Calculated properties

We ran DFT-PBE on a sheet of SnO (-1% biaxial strain in its plane) and found that its mean distance to the closest neighbouring atom is 2.245 Å, its vertical distance between the top and bottom atoms is 2.381 Å, its shortest center-to-vertex distance in the O coordination polyhedron is 2.245 Å and its distance from oxygen to the furthest atom in its first coordination sphere is 2.245 Å. We ran r2SCAN+rVV10 on trigonal Hf$_4$S$_5$SeTe$_2$ [#156] (on the lattice of Mo4S5SeTe2) and found that its calculated VBM–CBM gap is 0.00 eV. When trigonal GaAlCO [#156] (+3.6% uniaxial strain along [0001]) is calculated with DFT-PBEsol, the lattice parameter a is 3.258 Å, the cell parameter along the c axis is 5.206 Å, the volumetric mass density is 4.327 g/cm³, the mean distance to the closest neighbouring atom is 1.937 Å, the shortest center-to-vertex distance in the C coordination polyhedron is 1.922 Å and the distance from carbon to the furthest atom in its first coordination sphere is 1.944 Å. When orthorhombic La$_2$Pt$_2$GaAs [#44] is calculated with SevenNet-0 (machine-learned potential), the ΔH$_f$ is -1.19 eV per atom.